First-principles data

Compound; Symmetry; System; Functional; Closest Cl-Ni contact [Å]; off-center displacement of Cl from the vacancy at the nearest ideal Si site [Å]
orthorhombic Ni2Si; Pnma, #62; bound Cl–vacancy pair, with the vacancy on the Si site,, Cl coordinated by 9 Ni; r2SCAN meta-GGA; 2.23; 0.22